Calculations on LuMnRuSi2 (space group I-4m2) with GGA-PBEsol yield an elastic constant C13 of 114.5 GPa, an elastic constant C33 of 266.5 GPa, an elastic constant C44 of 87.76 GPa, a largest spin moment on one atom of 2.426 μB, a Poisson's ratio (Hill average) of 0.288 and a longitudinal speed of sound in a polycrystal of 5.645 km/s.

With HSE03, we obtain for Ca₂CdSb₂(110) surface (space group Pnma) (thickness t = 7.7 Å) a theoretical smallest direct gap of 0.839 eV.